Computed values

Within ωB97X-D3(BJ), the gas-phase ligand exchange TaBr5 + BCl3 → TaBr4Cl + BBrCl2 is found to have an entropy of the singlet transition state for step 1 of 2 relative to the separated reactants at 298 K and 1 bar of -166.5 J/(mol K) and a ZPE(TS) − ΣZPE(separated reactants) for step 1 of 2 on the singlet path of 0.8 kJ/mol.

Within ωB97X-D3(BJ), the gas-phase formation of ZrClF₃ and BCl₂F from ZrF₄ and BCl₃ via ligand exchange is found to have an entropy of the singlet transition state for step 1 of 2 relative to the separated reactants at 298 K and 1 bar of -145.2 J/(mol K) and a ZPE(TS) − ΣZPE(separated reactants) for step 1 of 2 on the singlet path of 1.1 kJ/mol.

oxygen atom transfer between CuI and N₂O to give CuOI and N₂ in the gas phase was studied in ωB97X-D3(BJ), where its S(TS) − S(reactants) at 298 K and 1 bar, triplet path, step 2 of 2, reactants at infinite separation equals -108.2 J/(mol K) and its ZPVE correction to ΔH‡ (triplet path, step 2 of 2, separated-reactant reference) equals -9.9 kJ/mol.

the gas-phase reaction Ru(cyclo[CHCHCHCHN])(EtCp) + Si(NH2)4 → Ru(cyclo[CHCHCHCHN])(NH2) + Si(NH2)3(cyclo[C(CH2CH3)CHCHCHCH]) (second reactant: a molecular model of an amino group; surface modeled: silicon nitride) was studied in ωB97X-D3(BJ), where its entropy of the singlet transition state for step 1 of 2 relative to the separated reactants at 298 K and 1 bar equals -202.5 J/(mol K) and its ZPE(TS) − ΣZPE(separated reactants) for step 1 of 2 on the singlet path equals 5.9 kJ/mol.

Within ωB97X-D3(BJ), the gas-phase formation of WH₂(O)F₂ and BH₂F from WH(O)F₃ and BH₃ via ligand exchange is found to have an entropy of the singlet transition state for step 2 of 2 relative to the separated reactants at 298 K and 1 bar of -122.6 J/(mol K) and a ZPE(TS) − ΣZPE(separated reactants) for step 2 of 2 on the singlet path of 8.0 kJ/mol.

the gas-phase proton-transfer reaction Mo(CH₂CHCH₂)₄ + HCl → Mo(CH₂CHCH₂)₃Cl + CH₃CHCH₂ was studied in ωB97X-D3(BJ), where its entropy of the singlet transition state for step 2 of 2 relative to the separated reactants at 298 K and 1 bar equals -119.9 J/(mol K) and its ZPE(TS) − ΣZPE(separated reactants) for step 2 of 2 on the singlet path equals 9.4 kJ/mol.

Within ωB97X-D3(BJ), the gas-phase addition MoO2(acac)2 + BH3 → MoH(O)(BH2O)(acac)2 (acac: acetylacetonate) is found to have an entropy of the singlet transition state for step 2 of 2 relative to the separated reactants at 298 K and 1 bar of -148.8 J/(mol K) and a ZPE(TS) − ΣZPE(separated reactants) for step 2 of 2 on the singlet path of 10.7 kJ/mol.

the gas-phase ligand metathesis Zr(N(CH₃)₂)4 + BH₃ → ZrH(N(CH₃)₂)3 + BH₂N(CH₃)₂ was studied in ωB97X-D3(BJ), where its entropy of the singlet transition state for step 2 of 2 relative to the separated reactants at 298 K and 1 bar equals -165.4 J/(mol K) and its ZPE(TS) − ΣZPE(separated reactants) for step 2 of 2 on the singlet path equals 14.6 kJ/mol.